Computed values

With PET-OMat-S (machine-learned potential), we obtain for Ru₂PtAl₃ [P4/mmm] a bulk modulus of 192 GPa.

Calculations on MgZrRuRh [P4mm] with PET-OMat-S (machine-learned potential) yield a bulk modulus of 137 GPa.

Calculations on CaBiO2I [Cmcm] with MACE-MPA-0 (machine-learned potential) yield a bulk modulus of 44 GPa.

With HSE06, we obtain for ScAgGa [P-6m2] a bulk modulus of 89 GPa.

Calculations on YLu₂F₃Br₆ [C2/m] with SevenNet-l3i5+D3(BJ) (machine-learned potential) yield a bulk modulus of 16 GPa.

With MACE-MPA-0 (machine-learned potential), we obtain for Li₂AgPS₄ [I-42m] a bulk modulus of 32 GPa.

Calculations on ordered Co₂Hf₀.₅Ti₀.₅Si₂ [Cmmm] with PBEsol yield a bulk modulus of 201 GPa.

Calculations on BaSrPtI [P2₁/m] with PET-MAD-S 1.6 (machine-learned potential) yield a bulk modulus of 31 GPa.

With PET-OMAD-S (machine-learned potential), we obtain for TlAu₂Sb [R-3m] a bulk modulus of 61 GPa.

With PBEsol, we obtain for CdHg2S3 [Cmc21] a bulk modulus of 60 GPa.

Calculations on MgCd₅Se₂Te₄ [P3m1] with PBEsol yield a bulk modulus of 43 GPa.

Calculations on Ti₄AuAg [Cmmm] with SevenNet-0 (machine-learned potential) yield a bulk modulus of 109 GPa.